Simulation summary

With PBEsol, we obtain for AsMnPd5 [P4/mmm] ((001) biaxial strain, ε = -1%) (remark: not the ground state) an average DOS within approximately ±0.4 eV of the Fermi level of 0.416 states/eV per atom, a largest local spin magnetic moment μ_spin of 3.954 μ_B, a strain energy Es of 2.384 meV per atom and an average in-plane stress (tensile positive) of -2.426 GPa. Calculations on PtAg [Pmmn] with r²SCAN yield an average DOS within approximately ±0.4 eV of the Fermi level of 0.407 states/eV per atom. Calculations on AlBNP [P3m1] with r²SCAN yield an average DOS within approximately ±0.4 eV of the Fermi level of 0.122 states/eV per atom. Calculations on Al7Nb2Ni2Ta [Cm] with vdW-DF3-opt1 yield an average DOS within approximately ±0.4 eV of the Fermi level of 0.607 states/eV per atom. With r²SCAN, we obtain for La5Nb2O12 [C2/m] (under uniaxial strain of +2.25% in the [100] direction, other dimensions fixed) an average DOS within approximately ±0.4 eV of the Fermi level of 0.107 states/eV per atom, a strain energy Es of 5.335 meV per atom and a uniaxial normal stress (compression negative) of 5.121 GPa. Calculations on TaNb2Mo8 [C2/m] (-1% biaxial strain in the (001) plane) with r²SCAN yield an average DOS within approximately ±0.4 eV of the Fermi level of 0.487 states/eV per atom, a strain energy Es of 3.316 meV per atom and an average in-plane stress (tensile positive) of -3.346 GPa. With PBEsol, we obtain for SrCaCuO2F2 [Cmcm] (on the lattice of SrPbCuO2F2) an average DOS within approximately ±0.4 eV of the Fermi level of 0.123 states/eV per atom, a Hill shear modulus of 39.58 GPa, an aggregate Young's modulus Y (VRH) of 99.51 GPa, a Poisson's ratio (Voigt–Reuss–Hill average) of 0.257, a polycrystalline longitudinal elastic wave velocity vl of 5.324 km/s and a vt (polycrystal) of 3.045 km/s. With vdW-DF-cx, we obtain for MoNbSeTe3 [P-6m2] an average DOS within approximately ±0.4 eV of the Fermi level of 0.538 states/eV per atom.